{"formula": "tetragonal (P42/nmc) Hf0.5Zr0.5O2 with N on 1.56% of the anion sites and F on 1.56% of the anion sites", "case": "stress-free, one quasi-random Hf16Zr16O62NF cell", "xc": "r²SCAN+rVV10", "effective coordination number around F": 2.7, "mean interatomic distance from F to its bonded neighbors [Å]": 2.227, "effective coordination number around N": 3.9, "mean interatomic distance from N to its bonded neighbors [Å]": 2.110}
{"formula": "monoclinic (P21/c) ZrO2 with N on 3.12% of the anion sites and F on 3.12% of the anion sites", "case": "Zr32O60N2F2 supercell, zero stress", "xc": "r²SCAN+rVV10", "effective coordination number around F": 2.9, "mean interatomic distance from F to its bonded neighbors [Å]": 2.223}